formula, case, functional, remark, ⁷¹Ga quadrupolar coupling constant C_Q [MHz]
amorphous 1:3:2 indium-gallium-zinc oxide, "Ga atom (bonded to 4 O; 2.30 Å from the defect) at an O vacancy with one H 3.9 Å away (charge -1; as H on metal; the missing O was bonded to 2 Ga and 1 Zn; the metals nearest to the vacant site are Zn at 1.2 Å, Ga at 1.8 Å, Ga at 2.2 Å, Zn at 3.1 Å and Zn at 3.6 Å)", HSE06 on r²SCAN geometries, "such values missed their lab check; a learned potential made the glass; metals trap two of the electrons, and in HSE06 such forms are almost never as stable as charge +1; includes a lasting rearrangement of the glass", 14.5